## pair of neutral Co and Cu atoms in vacuum, lowest electronic state found, relative to the separated-atom limit
scalar-relativistic LDA results
remark: not checked against measurements
interaction energy at a separation of 0.6 Å: 628.1 eV
interaction energy at a separation of 0.7 Å: 357.6 eV
interaction energy at a separation of 0.8 Å: 214.6 eV
interaction energy at a separation of 0.9 Å: 128.6 eV
interaction energy at a separation of 1 Å: 76.05 eV
interaction energy at a separation of 1.1 Å: 44.69 eV

## pair of neutral Cd and W atoms in vacuum, lowest electronic state found, relative to the separated-atom limit
scalar-relativistic Hartree-Fock results
remark: not checked against measurements
interaction energy at a separation of 0.4 Å: 7937.3 eV
interaction energy at a separation of 0.45 Å: 5474.6 eV
interaction energy at a separation of 0.5 Å: 3879.9 eV
interaction energy at a separation of 0.6 Å: 2104.6 eV
interaction energy at a separation of 0.7 Å: 1208.8 eV
interaction energy at a separation of 0.8 Å: 709.3 eV

## an isolated pair of neutral Sr and Pd atoms, lowest electronic state found, relative to the separate atoms
scalar-relativistic LDA results
remark: not checked against measurements
interaction energy at a separation of 1.3 Å: 44.01 eV
interaction energy at a separation of 1.4 Å: 26.52 eV
interaction energy at a separation of 1.5 Å: 15.31 eV
interaction energy at a separation of 1.6 Å: 8.134 eV
interaction energy at a separation of 1.8 Å: 0.714 eV
interaction energy at a separation of 2 Å: -2.132 eV

## pair of neutral Ne and Cd atoms in vacuum, lowest electronic state found, relative to the separated-atom limit
scalar-relativistic r2SCAN results
remark: not checked against measurements
interaction energy at a separation of 1.1 Å: 55.95 eV
interaction energy at a separation of 1.2 Å: 35.74 eV
interaction energy at a separation of 1.3 Å: 22.87 eV
interaction energy at a separation of 1.4 Å: 14.75 eV
interaction energy at a separation of 1.5 Å: 9.626 eV
interaction energy at a separation of 1.6 Å: 6.373 eV